Computed values

compound	symmetry	case	method	remark	theoretical band-gap energy [eV]	measured
Ba2FePbO6	No. 225	at 6 GPa	LDA+U+SOC	not the ground state	0.00	-
Co4Pd4Ni	No. 139	-	PBEsol+DMFT	-	0.00	-
YSi2 (yttrium disilicide)	No. 141	on the lattice of USi2	PBEsol+SOC	-	0.00	unstrained YSi2 (phase not stated): band gap 0 eV (metallic, no gap)
Na2SnCl6 (disodium hexachlorostannate)	No. 225	-	HSE06@PBE	-	3.67	-
SnF2O3S2	No. 152	-	MVS	-	0.64	-
Pd5NiGe4	No. 6	+1.5% uniaxial strain along [100]	HSE12s	-	0.00	-
NdScAs	No. 139	-	HSE06	-	0.00	-
Hg4ZnTe5	No. 166	-	HSE06	-	0.00	-
rutile tungsten(IV) oxide	No. 136	at 1.5 GPa	LDA	-	0.00	-
SbTiO3	No. 160	-	HSE06	-	1.92	-
W2Ta3C5	No. 166	-	AM05	-	0.00	-
ScAl2GeNO	R-3m	-	r2SCAN	-	0.00	-